According to transition-state theory on r²SCAN+rVV10, an isolated Al adatom on Cu(110) under 3% biaxial tensile strain (remark: not checked against measurements; the adatom is metastable, as it's lower once it enters or rearranges the surface; the prefactor is assumed, and may be tenfold off) has a surface exchange rate per path for the adatom at 25 °C of 1.7e+09 s⁻¹, a surface exchange rate per path for the adatom at 100 °C of 7.6e+09 s⁻¹, a surface exchange rate per path for the adatom at 250 °C of 4.3e+10 s⁻¹ and a surface exchange rate per path for the adatom at 400 °C of 1.1e+11 s⁻¹.